Relaxed structures from a DFT study of these cases:
- Cu on Ga's site with added H near the interface of amorphous HfO2 on amorphous InGaZnO4
- Cu on Ga's site near the interface of amorphous HfO2 on amorphous InGaZnO4

They can include metastable forms and reference structures, such as a clean host or a free molecule. Learned potentials proposed many of the starting structures, and made any amorphous part.

A periodic cell (CuGa19HHf40In20O160Zn20, charge +3), relaxed in r2SCAN:
261
Lattice="11 0 0 0 11 0 0 0 26.3517" pbc="T T T"
O 7.822 1.014 0.113
O 6.039 8.389 0.13
In 1.709 9.305 0.228
O 4.388 5.702 0.428
O 5.164 0.085 0.456
Ga 0.868 4.342 0.716
O 3.424 8.252 0.659
In 9.5 2.184 0.889
O 10.361 5.591 0.874
Zn 5.204 2.035 0.992
O 0.197 7.954 1.122
Zn 6.969 7.516 1.622
O 7.58 9.776 1.576
O 7.162 5.423 1.719
In 4.813 9.556 1.809
O 0.742 10.289 1.849
In 1.859 1.048 1.893
In 9.694 9.57 1.852
O 0.741 2.852 1.985
O 1.846 5.372 1.981
Zn 7.232 0.599 2.063
O 3.64 2.154 2.186
Ga 8.995 5.503 2.226
In 3.641 6.59 2.221
O 6.62 2.408 2.349
O 8.765 7.456 2.293
Ga 0.656 6.775 2.481
O 9.219 0.832 2.636
O 9.21 3.654 2.642
O 5.346 7.75 2.799
O 3.199 10.453 2.828
Zn 2.942 3.773 2.902
Zn 6.223 4.197 2.98
O 1.99 7.831 3.134
O 5.852 10.884 3.391
O 4.511 4.861 3.48
O 10.441 5.932 3.626
Ga 1.621 9.62 3.574
Zn 4.21 0.944 3.699
In 0.091 3.841 3.795
Zn 8.185 2.445 3.891
O 10.296 9.274 3.917
O 1.198 0.607 4.093
In 9.097 7.593 4.529
In 10.168 0.339 4.599
O 1.981 3.982 4.588
O 7.649 5.971 4.56
In 5.769 7.156 4.772
Ga 6.797 10.359 4.863
O 6.763 3.294 5.009
O 3.657 6.787 4.957
O 7.257 8.636 4.991
O 8.132 0.664 5.22
O 10.146 2.612 5.17
O 3.734 1.717 5.388
O 2.062 9.436 5.435
In 3.633 4.776 5.577
Ga 7.253 4.81 5.944
Zn 5.432 2.153 6.02
In 1.998 0.609 6.081
Ga 2.959 7.985 6.112
O 5.951 0.04 6.384
O 5.626 5.606 6.367
O 9.88 7.506 6.485
O 10.919 10.719 6.51
O 4.708 8.441 6.753
Zn 0.356 8.789 6.776
Ga 10.614 3.016 6.917
Ga 7.743 0.955 7.067
O 0.081 4.73 7.345
O 1.779 7.411 7.382
O 8.305 4.901 7.462
Ga 4.803 10.109 7.487
O 0.969 1.887 7.59
O 3.254 4.414 7.597
Ga 9.789 6.051 7.557
O 6.481 2.25 7.651
O 3.102 10.761 7.728
O 9.182 2.131 7.761
Zn 5.509 6.961 7.779
Zn 1.723 5.587 8.076
O 8.422 10.557 8.053
In 10.361 0.369 8.475
O 7.041 7.362 8.892
O 0.585 9.53 8.854
In 7.827 3.386 8.988
Zn 1.999 2.245 9.121
O 5.615 10.436 9.132
Zn 5.515 1.459 9.253
Ga 4.161 4.455 9.277
O 4.518 6.35 9.301
O 10.3 6.624 9.297
Ga 2.347 10.014 9.274
In 7.669 9.21 9.362
O 3.931 2.548 9.536
O 3.636 8.888 9.92
O 6.054 4.314 9.954
O 2.335 5.431 10.035
Ga 10.964 8.252 10.056
O 7.103 1.844 10.273
O 2.168 0.449 10.358
O 9.982 0.84 10.459
O 9.122 3.924 10.531
Ga 3.187 7.124 10.517
In 6.36 6.293 10.58
O 9.359 8.913 10.658
Ga 9.663 5.659 10.759
Cu 5.03 9.776 10.805
O 1.362 2.779 10.887
O 1.459 7.901 11.086
O 6.817 9.77 11.259
In 8.163 0.503 11.447
Zn 0.575 0.541 11.548
In 3.31 1.903 11.561
Ga 1.694 4.449 11.572
O 8.204 6.413 11.588
Zn 6.505 3.059 11.839
O 3.542 4.061 11.932
O 0.018 5.229 11.915
O 4.649 6.819 11.862
O 5.268 1.54 12.21
In 9.806 3.159 12.418
O 4.413 9.545 12.515
O 0.314 9.927 12.626
In 8.796 8.467 12.672
O 7.978 2.096 12.931
Ga 4.455 5.279 12.879
Ga 1.133 8.32 12.979
O 6.187 4.557 13.091
H 5.122 1.501 13.168
O 10.894 1.588 13.189
O 2.747 0.964 13.34
Zn 5.589 8.329 13.326
O 8.461 10.511 13.274
O 10.501 7.448 13.408
O 1.354 3.935 13.52
O 2.097 6.694 13.463
Zn 7.783 5.769 13.617
O 7.253 7.634 13.72
O 9.441 4.585 13.957
Hf 0.302 5.66 14.113
Zn 3.374 10.264 14.099
Zn 10.388 10.782 14.056
Hf 1.538 2.15 14.415
O 4.281 5.518 14.706
O 1.954 8.887 14.713
Hf 7.644 0.97 14.755
O 5.791 2.273 15.062
O 4.73 8.279 15.129
Hf 3.044 7.121 15.28
Hf 5.704 4.25 15.373
O 0.814 0.34 15.549
O 7.368 5.244 15.6
O 9.174 10.954 15.62
O 6.248 10.863 15.735
O 8.627 2.41 15.793
O 3.028 2.659 15.788
O 0.289 2.877 15.87
O 1.702 5.607 15.852
O 10.258 6.045 15.873
O 3.595 10.682 16.019
Hf 9.18 4.358 16.172
Hf 4.592 1.311 16.488
Hf 10.245 1.288 16.735
Hf 5.775 9.096 16.694
Hf 1.29 9.704 16.715
O 7.474 8.152 16.904
O 2.38 7.858 17.111
O 10.792 8.28 17.116
O 5.427 4.301 17.311
Hf 1.828 3.42 17.38
Hf 0.601 6.421 17.432
O 10.866 4.327 17.639
O 5.013 7.411 17.779
O 8.284 4.699 17.942
O 10.511 10.613 17.917
O 5.847 1.475 18.049
Hf 6.712 6.163 18.133
Hf 9.023 8.825 18.109
O 3.474 2.342 18.255
O 2.311 10.264 18.287
O 1.038 1.882 18.357
O 9.336 2.021 18.387
O 2.103 5.181 18.541
O 5.134 9.891 18.534
O 7.967 10.459 18.631
Hf 3.532 8.503 18.979
Hf 5.214 3.252 19.136
O 8.088 7.242 19.16
Hf 9.788 3.857 19.312
O 10.569 6.12 19.298
Hf 2.524 0.861 19.618
Hf 9.595 0.462 19.697
O 5.799 5.353 19.677
O 1.643 7.788 19.661
Hf 6.276 0.243 19.764
O 9.951 8.873 19.991
O 6.818 2.528 20.163
O 4.523 1.267 20.348
Hf 1.369 5.772 20.359
O 8.588 4.85 20.549
O 0.473 0.212 20.585
O 4.245 7.614 20.637
O 2.942 9.941 20.588
O 0.437 4.008 20.655
O 9.611 2.279 20.839
O 4.155 3.84 20.768
Hf 9.243 6.782 20.868
O 8.048 0.209 20.993
Hf 0.783 9.138 21.012
O 2.242 2.009 21.326
O 5.94 9.919 21.455
Hf 4.662 5.724 21.566
Hf 7.556 3.516 21.734
O 0.151 7.031 21.736
Hf 0.358 2.251 21.872
O 7.857 7.838 21.864
O 2.536 5.938 21.974
Hf 4.138 9.213 22.228
Hf 4.098 2.331 22.279
O 6.497 5.181 22.284
Hf 7.859 9.788 22.428
O 2.045 8.694 22.592
O 10.011 9.574 22.575
O 3.998 0.223 22.815
O 6.137 2.415 22.873
O 8.948 5.649 22.864
O 5.064 7.365 23.08
O 4.132 4.284 23.184
O 8.659 2.913 23.329
O 0.577 0.814 23.448
Hf 1.503 6.958 23.435
O 0.374 3.406 23.512
Hf 7.232 6.707 23.536
O 8.469 0.104 24.069
O 7.214 8.741 24.137
O 3.228 2.118 24.262
Hf 9.657 4.424 24.387
Hf 10.374 10.421 24.379
O 3.939 9.261 24.493
O 6.081 0.3 24.562
Hf 7.241 2.011 24.599
O 0.07 6.029 24.597
O 2.935 6.33 24.701
Hf 4.08 0.239 24.849
O 5.859 5.82 24.879
O 0.571 8.635 24.886
Hf 1.168 2.066 24.994
Hf 3.973 4.339 25.145
O 8.461 6.307 25.26
Hf 4.556 7.421 25.296
O 5.543 3.053 25.713
O 8.215 3.576 25.698
Hf 7.233 10.013 25.78
O 10.751 0.82 25.927
O 10.733 3.35 25.921
Hf 10.128 7.269 25.873
O 9.261 9.245 25.947
O 2.25 3.68 26.003
O 2.349 0.381 26.098
Zn 6.825 4.847 26.265

A periodic cell (CuGa19HHf40In20O160Zn20, charge +3), relaxed in r2SCAN:
261
Lattice="11 0 0 0 11 0 0 0 26.3517" pbc="T T T"
O 7.85 1.011 0.104
O 6.061 8.391 0.116
In 1.719 9.307 0.236
O 4.407 5.702 0.416
O 5.177 0.089 0.467
Ga 0.887 4.337 0.715
O 3.443 8.257 0.651
In 9.521 2.179 0.887
O 10.38 5.593 0.873
Zn 5.209 2.041 0.981
O 0.207 7.957 1.121
Zn 6.981 7.509 1.607
O 7.6 9.78 1.567
O 7.18 5.422 1.697
In 4.827 9.562 1.816
In 1.876 1.047 1.905
In 9.705 9.559 1.854
O 0.75 10.293 1.858
O 0.756 2.85 1.991
O 1.86 5.37 1.981
Zn 7.234 0.597 2.06
O 3.655 2.16 2.199
Ga 9.008 5.508 2.224
In 3.65 6.596 2.193
O 6.626 2.415 2.331
O 8.774 7.459 2.295
Ga 0.668 6.775 2.48
O 9.228 3.661 2.636
O 9.214 0.86 2.66
O 5.357 7.75 2.784
O 3.209 10.45 2.841
Zn 2.963 3.782 2.919
Zn 6.214 4.205 2.947
O 2.005 7.832 3.13
O 5.869 10.885 3.42
O 4.52 4.899 3.482
O 10.454 5.936 3.627
Ga 1.629 9.616 3.591
Zn 4.224 0.943 3.707
In 0.105 3.846 3.797
Zn 8.184 2.442 3.856
O 10.301 9.284 3.921
O 1.209 0.604 4.107
O 7.656 5.979 4.531
In 9.103 7.602 4.53
In 10.17 0.356 4.602
O 1.997 3.999 4.602
In 5.776 7.154 4.752
Ga 6.796 10.365 4.909
O 6.777 3.283 4.986
O 3.673 6.83 5.006
O 7.256 8.637 5.004
O 10.179 2.63 5.192
O 8.141 0.659 5.261
O 3.745 1.709 5.398
O 2.046 9.429 5.464
In 3.631 4.814 5.596
Ga 7.266 4.806 5.901
Zn 5.439 2.175 6.01
In 2.004 0.618 6.096
Ga 2.991 8.02 6.183
O 5.634 5.582 6.341
O 5.971 0.055 6.45
O 9.914 7.512 6.474
O 10.904 10.731 6.513
O 4.728 8.488 6.81
Zn 0.375 8.795 6.771
Ga 10.633 3.047 6.939
Ga 7.736 0.99 7.095
O 0.078 4.755 7.431
O 8.336 4.898 7.403
O 1.803 7.43 7.443
O 0.992 1.909 7.611
O 3.272 4.447 7.628
Ga 9.774 6.093 7.585
Ga 4.82 10.142 7.578
O 6.476 2.316 7.652
Zn 5.56 6.956 7.739
O 3.099 10.764 7.744
O 9.185 2.165 7.769
Zn 1.736 5.6 8.12
O 8.352 10.645 8.199
In 10.36 0.379 8.454
O 7.19 7.309 8.694
In 7.827 3.475 8.94
O 0.571 9.555 8.853
Zn 2.024 2.261 9.155
Zn 5.514 1.54 9.252
Ga 4.199 4.536 9.3
O 4.529 6.425 9.285
O 10.255 6.656 9.337
Ga 2.337 9.991 9.278
O 5.568 10.545 9.263
In 7.557 9.187 9.382
O 3.959 2.635 9.608
O 3.658 8.861 9.892
O 6.105 4.466 10.016
O 2.41 5.393 10.123
Ga 10.906 8.308 10.068
O 7.093 1.946 10.284
O 2.233 0.45 10.356
O 10.097 0.963 10.411
Ga 3.167 7.137 10.544
O 9.004 3.948 10.62
In 6.356 6.58 10.56
O 9.312 9.033 10.627
Ga 9.629 5.677 10.792
O 1.392 2.762 10.941
Cu 4.752 10.018 10.915
O 1.422 7.918 11.059
O 6.557 8.691 11.192
In 8.309 0.677 11.357
Zn 0.647 0.608 11.547
In 3.372 1.894 11.592
Zn 6.799 3.381 11.711
Ga 1.71 4.427 11.655
O 8.194 6.4 11.657
O 5.213 0.672 11.773
O 0.001 5.209 11.913
O 4.55 6.779 11.908
O 3.525 3.955 12.13
In 9.883 3.239 12.489
In 8.563 8.447 12.557
O 4.139 9.499 12.551
O 0.315 9.968 12.565
H 5.064 0.366 12.683
O 7.958 2.191 12.88
Ga 4.483 5.25 12.909
Ga 1.053 8.33 12.947
O 8.122 10.531 13.037
O 10.831 1.56 13.19
O 6.208 4.555 13.156
Zn 5.507 8.286 13.164
O 2.773 1.023 13.374
O 2.023 6.701 13.442
O 10.394 7.49 13.356
O 1.2 3.921 13.58
Zn 7.762 5.829 13.731
O 7.149 7.653 13.843
Zn 10.287 10.722 13.947
O 9.392 4.621 14.008
Hf 0.23 5.735 14.136
Zn 3.26 10.245 14.161
Hf 1.473 2.123 14.462
Hf 7.486 0.999 14.634
O 4.276 5.53 14.735
O 1.854 8.873 14.709
O 5.699 2.273 15.035
O 4.665 8.352 15.038
Hf 3.01 7.137 15.244
Hf 5.694 4.245 15.391
O 9.023 10.912 15.409
O 0.718 0.336 15.52
O 8.484 2.389 15.729
O 7.348 5.254 15.71
O 6.117 10.858 15.665
O 2.926 2.64 15.828
O 1.653 5.667 15.819
O 0.157 2.818 15.922
O 10.207 6.048 15.916
O 3.408 10.714 16.049
Hf 9.203 4.302 16.206
Hf 4.542 1.282 16.481
Hf 10.061 1.19 16.591
Hf 5.804 9.036 16.627
Hf 1.3 9.74 16.71
O 7.511 8.133 16.872
O 2.41 7.878 17.097
O 10.811 8.28 17.124
O 5.395 4.245 17.317
Hf 0.617 6.433 17.44
Hf 1.791 3.373 17.456
O 10.893 4.348 17.639
O 5.048 7.377 17.705
O 10.499 10.621 17.838
O 5.844 1.444 18.019
O 8.309 4.637 17.973
Hf 6.746 6.112 18.092
Hf 9.036 8.787 18.106
O 3.482 2.279 18.246
O 9.361 2.019 18.309
O 2.278 10.267 18.326
O 2.127 5.156 18.538
O 5.153 9.866 18.459
O 1.047 1.98 18.618
O 7.998 10.451 18.578
Hf 3.556 8.497 18.952
Hf 5.223 3.211 19.132
O 8.108 7.2 19.137
Hf 9.841 3.822 19.312
O 10.594 6.105 19.306
Hf 9.648 0.463 19.644
O 1.667 7.767 19.639
Hf 6.311 0.219 19.727
Hf 2.556 0.848 19.655
O 5.832 5.311 19.651
O 9.975 8.858 19.972
O 6.846 2.489 20.138
O 4.559 1.253 20.348
Hf 1.401 5.762 20.363
O 0.492 0.168 20.596
O 8.633 4.814 20.554
O 4.282 7.585 20.593
O 2.993 9.909 20.581
O 0.453 4.022 20.709
O 9.656 2.246 20.791
O 4.17 3.821 20.763
O 8.098 0.178 20.94
Hf 9.269 6.754 20.864
Hf 0.808 9.112 20.999
O 2.272 1.98 21.372
O 5.971 9.911 21.418
Hf 4.694 5.712 21.542
Hf 7.563 3.496 21.708
O 0.18 7.027 21.729
O 7.878 7.83 21.837
Hf 0.382 2.236 21.868
O 2.573 5.938 21.971
Hf 4.176 9.205 22.212
Hf 4.127 2.32 22.289
O 6.528 5.171 22.267
Hf 7.897 9.78 22.397
O 2.075 8.687 22.582
O 10.031 9.55 22.575
O 4.034 0.209 22.814
O 6.168 2.398 22.865
O 8.982 5.666 22.853
O 5.092 7.357 23.055
O 4.164 4.274 23.18
O 8.692 2.912 23.289
Hf 1.533 6.957 23.431
O 0.597 0.803 23.451
O 0.398 3.389 23.515
Hf 7.254 6.71 23.52
O 8.491 0.11 24.045
O 7.24 8.743 24.114
O 3.257 2.105 24.269
Hf 9.69 4.414 24.364
Hf 10.393 10.412 24.372
O 3.968 9.249 24.482
O 6.101 0.301 24.573
Hf 7.28 1.999 24.582
O 0.099 6.02 24.59
O 2.962 6.325 24.692
Hf 4.102 0.224 24.85
O 5.888 5.825 24.866
O 0.598 8.629 24.884
Hf 1.191 2.056 24.997
Hf 3.995 4.336 25.142
O 8.485 6.306 25.244
Hf 4.581 7.417 25.287
O 5.571 3.061 25.71
O 8.243 3.569 25.664
Hf 7.26 10.007 25.771
O 10.77 0.813 25.926
O 10.754 3.347 25.92
Hf 10.152 7.261 25.863
O 9.281 9.239 25.934
O 2.271 3.674 26.002
O 2.37 0.373 26.103
Zn 6.853 4.837 26.242

A periodic cell (CuGa19HHf40In20O160Zn20, charge +3), relaxed in r2SCAN:
261
Lattice="11 0 0 0 11 0 0 0 26.3517" pbc="T T T"
O 7.805 1.012 0.114
O 6.024 8.386 0.129
In 1.7 9.305 0.22
O 4.376 5.703 0.429
O 5.155 0.083 0.452
Ga 0.856 4.342 0.713
O 3.413 8.253 0.661
In 9.485 2.185 0.889
O 10.349 5.589 0.875
Zn 5.199 2.031 0.993
O 0.191 7.955 1.119
Zn 6.969 7.527 1.621
O 7.569 9.772 1.578
O 7.153 5.428 1.724
In 4.806 9.557 1.809
O 0.742 10.289 1.845
In 1.856 1.049 1.892
In 9.69 9.576 1.85
O 0.738 2.854 1.984
O 1.84 5.375 1.974
Zn 7.229 0.597 2.066
O 3.637 2.155 2.184
Ga 8.986 5.502 2.232
In 3.637 6.594 2.228
O 6.618 2.406 2.35
O 8.764 7.458 2.288
Ga 0.651 6.777 2.476
O 9.218 0.824 2.629
O 9.203 3.653 2.644
O 5.345 7.753 2.798
O 3.199 10.458 2.829
Zn 2.932 3.775 2.889
Zn 6.22 4.192 2.982
O 1.985 7.83 3.135
O 5.853 10.885 3.391
O 4.506 4.856 3.472
O 10.439 5.934 3.623
Ga 1.621 9.621 3.57
Zn 4.215 0.952 3.7
In 0.09 3.844 3.791
Zn 8.183 2.446 3.903
O 10.3 9.276 3.912
O 1.201 0.611 4.088
In 9.105 7.597 4.527
In 10.174 0.341 4.598
O 1.98 3.986 4.58
O 7.657 5.973 4.553
In 5.78 7.163 4.769
O 3.667 6.793 4.945
Ga 6.806 10.365 4.859
O 6.758 3.293 5.018
O 7.268 8.641 4.986
O 8.141 0.667 5.221
O 10.146 2.614 5.164
O 3.744 1.722 5.391
O 2.075 9.441 5.428
In 3.64 4.778 5.557
Ga 7.261 4.812 5.939
In 2.012 0.607 6.074
Zn 5.432 2.15 6.058
Ga 2.974 7.99 6.104
O 5.965 0.041 6.382
O 5.636 5.613 6.359
O 9.891 7.511 6.482
O 10.937 10.716 6.504
O 4.721 8.445 6.747
Zn 0.372 8.789 6.775
Ga 10.621 3.02 6.909
Ga 7.753 0.952 7.076
O 0.096 4.734 7.333
O 8.326 4.899 7.447
O 1.796 7.416 7.375
Ga 9.804 6.052 7.548
Ga 4.824 10.113 7.489
O 0.981 1.891 7.574
O 3.264 4.423 7.575
O 6.491 2.23 7.678
O 3.119 10.755 7.724
O 9.199 2.13 7.756
Zn 5.521 6.966 7.771
Zn 1.735 5.592 8.067
O 8.452 10.555 8.053
In 10.39 0.376 8.465
O 7.061 7.348 8.879
O 0.607 9.526 8.852
In 7.847 3.393 8.983
Zn 2.023 2.262 9.093
O 5.654 10.42 9.126
Ga 4.197 4.449 9.233
Zn 5.549 1.454 9.345
O 4.524 6.36 9.293
O 10.316 6.63 9.288
In 7.71 9.188 9.342
Ga 2.369 10.018 9.273
O 3.94 2.558 9.514
O 6.066 4.321 9.883
O 2.341 5.446 10.021
O 3.654 8.905 9.955
Ga 10.989 8.249 10.056
O 2.162 0.462 10.336
O 7.187 1.866 10.291
O 10.025 0.838 10.453
O 9.18 3.918 10.506
Ga 3.2 7.126 10.505
In 6.368 6.277 10.562
Ga 9.688 5.657 10.747
O 9.387 8.909 10.668
Cu 5.083 9.772 10.799
O 1.353 2.797 10.858
O 1.478 7.898 11.095
O 6.874 9.756 11.241
In 8.227 0.467 11.436
Zn 0.6 0.517 11.545
In 3.273 1.918 11.55
Ga 1.706 4.461 11.543
O 8.212 6.391 11.566
O 5.238 1.336 11.894
Zn 6.501 2.934 11.915
O 3.556 4.051 11.908
O 0.043 5.249 11.91
O 4.658 6.825 11.864
In 9.836 3.135 12.384
H 5.167 0.632 12.56
O 4.529 9.649 12.552
O 0.364 9.928 12.641
In 8.793 8.443 12.676
O 8.002 2.052 12.938
Ga 4.46 5.269 12.862
Ga 1.137 8.305 12.992
O 6.17 4.492 13.057
O 10.936 1.584 13.185
O 2.79 0.943 13.341
Zn 5.585 8.299 13.33
O 8.513 10.49 13.284
O 10.505 7.441 13.411
O 1.386 3.929 13.494
O 2.097 6.695 13.489
Zn 7.778 5.719 13.564
O 7.25 7.586 13.697
O 9.45 4.559 13.925
Hf 0.307 5.634 14.099
Zn 3.35 10.243 14.144
Zn 10.442 10.779 14.068
Hf 1.59 2.152 14.401
O 4.268 5.508 14.682
Hf 7.715 0.965 14.782
O 1.943 8.881 14.752
O 5.885 2.272 15.104
O 4.71 8.244 15.112
Hf 3.027 7.101 15.311
Hf 5.677 4.238 15.37
O 7.343 5.227 15.543
O 0.883 0.327 15.573
O 9.269 10.97 15.626
O 8.712 2.413 15.804
O 3.099 2.672 15.768
O 10.253 6.032 15.843
O 6.37 10.841 15.764
O 0.379 2.874 15.855
O 1.699 5.555 15.87
O 3.804 10.633 16.026
Hf 9.135 4.381 16.156
Hf 4.652 1.338 16.49
Hf 5.692 9.133 16.682
Hf 10.325 1.329 16.768
Hf 1.177 9.657 16.755
O 7.384 8.131 16.945
O 2.291 7.831 17.124
O 10.698 8.237 17.139
O 5.417 4.323 17.311
Hf 1.851 3.439 17.354
Hf 0.555 6.389 17.43
O 10.827 4.301 17.621
O 4.92 7.415 17.762
O 8.243 4.73 17.922
O 10.507 10.6 17.923
O 5.859 1.488 18.065
Hf 6.657 6.193 18.127
Hf 8.949 8.805 18.132
O 2.303 10.26 18.241
O 1.039 1.873 18.302
O 3.471 2.358 18.25
O 9.328 2.006 18.398
O 2.068 5.182 18.546
O 5.108 9.886 18.561
O 7.941 10.46 18.645
Hf 3.489 8.5 18.981
Hf 5.204 3.268 19.145
O 8.039 7.239 19.187
Hf 9.754 3.857 19.306
O 10.534 6.109 19.298
Hf 2.512 0.861 19.6
Hf 9.556 0.454 19.705
O 5.749 5.38 19.677
O 1.603 7.797 19.679
Hf 6.247 0.238 19.774
O 9.91 8.873 20.001
O 6.799 2.553 20.182
O 4.504 1.272 20.347
Hf 1.335 5.774 20.364
O 8.552 4.847 20.535
O 0.445 0.218 20.573
O 0.407 4.001 20.644
O 4.208 7.625 20.645
O 2.905 9.957 20.576
O 9.584 2.278 20.846
O 4.131 3.843 20.769
Hf 9.212 6.765 20.877
O 8.015 0.215 21.008
Hf 0.739 9.146 21.025
O 2.22 2.007 21.306
O 5.917 9.911 21.466
Hf 4.633 5.73 21.567
O 0.116 7.02 21.745
Hf 7.545 3.529 21.754
Hf 0.336 2.247 21.865
O 7.843 7.833 21.88
O 2.506 5.937 21.975
Hf 4.108 9.213 22.226
Hf 4.076 2.333 22.275
O 6.465 5.188 22.282
Hf 7.835 9.785 22.435
O 2.017 8.694 22.589
O 10 9.577 22.571
O 3.975 0.222 22.811
O 6.113 2.424 22.882
O 8.91 5.618 22.865
O 5.037 7.369 23.084
O 4.102 4.286 23.182
O 8.64 2.897 23.345
O 0.56 0.811 23.443
Hf 1.479 6.958 23.439
O 0.353 3.403 23.508
Hf 7.211 6.701 23.542
O 8.451 0.091 24.074
O 7.191 8.736 24.142
O 3.208 2.117 24.257
Hf 9.636 4.419 24.391
Hf 10.357 10.42 24.382
O 3.911 9.262 24.494
O 6.063 0.297 24.558
Hf 7.215 2.014 24.605
O 0.046 6.027 24.597
O 2.913 6.334 24.705
Hf 4.063 0.241 24.845
O 5.834 5.814 24.878
O 0.553 8.633 24.884
Hf 1.151 2.066 24.989
Hf 3.957 4.339 25.143
O 8.439 6.31 25.267
Hf 4.535 7.423 25.297
O 5.524 3.049 25.712
O 8.195 3.579 25.707
Hf 7.218 10.012 25.78
O 10.736 0.817 25.923
O 10.718 3.347 25.922
Hf 10.11 7.267 25.879
O 9.247 9.244 25.95
O 2.233 3.68 25.997
O 2.336 0.383 26.096
Zn 6.81 4.858 26.27
